Formula, Space group, Case, Functional, Remark, Result, experiment
Sc2GeSe, "R-3m, no. 166", -, HISS, without LO-TO splitting, highest zone-center phonon frequency 277 cm-1, -
RhPSe, P213, -, GW (G0W0 from r2SCAN), -, computed smallest direct gap 2.142 eV, -
InGa2Sb3, Imm2, -, HSE06, -, computed smallest direct gap 0.534 eV, -
Li2SnO3, "Cmmm, no. 65", "+2.4% strain along [100], no Poisson relaxation", HSE06, -, mean distance to the nearest neighbour 2.002 Å; shortest distance from O to its first shell of neighbours 1.957 Å; longest distance from O to its first shell of neighbours 2.140 Å, -
BaAu2O4, "I41/a, no. 88", uniaxial strain ∥ [001]: +1.2%, r2SCAN+D3(BJ)-ATM, -, computed band gap 1.78 eV, -
In3GaSe2S2, R3m, at 6 GPa, r2SCAN+D3(BJ), -, change in volume -12.31 %, -
CdHgZnSe3, Imm2, -, r²SCAN, -, hole mass (harmonic mean over directions) 0.146 m_e, -
Ti2NbZn, Fm-3m, -, r²SCAN, -, "density of states within about 0.2 eV of the Fermi level 0.985 states/eV per atom; mean Fermi velocity 2.986 10⁵ m/s; Drude plasma energy (mean over directions) 3.976 eV; resistivity times mean free path, ρλ (mean over directions) 10.43 10⁻¹⁶ Ω m²", -
Ga4NP2As, "I-42m, no. 121", [110]–[001] shear strain: +1.8%, PET-OMAD-S+D3(BJ) (machine-learned potential), without LO-TO splitting, highest zone-center phonon frequency 553 cm-1, -
SiBr3, "R-3, no. 148", -, r2SCANh, -, computed band gap 5.35 eV, -
Zn3PtGa4, "P4/mmm, no. 123", -, PBEsol, -, computed band gap 0.00 eV, -
CaMg5La4, P2/m, -, PBEsol, -, density 4.058 g/cm³; mean distance to the nearest neighbour 3.295 Å; lattice constant a 5.986 Å; lattice constant b 3.498 Å; lattice constant c 14.15 Å; β of the conventional cell 97.91 °, -
InAl3N4, Pm, -2% biaxial strain in the (010) plane, HSE06, -, computed smallest direct gap 3.684 eV, -
Zr2VC3, "P-3m1, no. 164", -, HSE06, -, elastic constant C33 527.7 GPa; elastic constant C44 201.1 GPa; Poisson's ratio (Hill average) 0.206; longitudinal speed of sound in a polycrystal 8.932 km/s; transverse speed of sound in a polycrystal 5.432 km/s; elastic Debye temperature 793.7 K, -
ordered AlSb0.25As0.75, "P21, no. 4", -, MS1, -, computed smallest direct gap 0.477 eV, -
BaWS4, "I41/a, no. 88", -, PBEsol, -, mean electronic relative permittivity 6.131; long-wavelength refractive index (mean over directions) 2.476; lowest optical phonon at the zone centre (negative if imaginary) -26.31 cm⁻¹, -
W2MoPd, "P4/mmm, no. 123", -, HSE06, without LO-TO splitting, highest zone-center phonon frequency 254 cm-1, -
Hf2MoFe, Fm-3m, -, r²SCAN, without LO-TO splitting, highest zone-center phonon frequency 190 cm-1, -
ferroelectric LiNbO3, -, +1% isotropic strain within the (11-20) plane, GW (G0W0 from HSE06), -, computed band gap 5.65 eV, "LiNbO3 (R3c): optical gap 3.9 eV (single crystal, 298 K, approximate, absorption edge near 320 nm, undoped, unreduced)"
SrSnTe2, "R-3m, no. 166", -, evGW0@r2SCAN, -, computed band gap 1.77 eV, -
CaAg2Te2, "P-3m1, no. 164", -, MS2, -, formation energy -0.69 eV/atom, -
SrTaNO2, P4mm, -, r²SCAN, -, volume 13.5 Å³/atom, -
CoNi3, R-3m, +0.8% biaxial strain in the (0001) plane, MS-PBEl, -, computed band gap 0.00 eV, -
Li4Ba2Ca2Sb3As, "Cm, no. 8", -, MACE-MPA-0 (machine-learned potential), -, volume 26.9 Å³/atom, -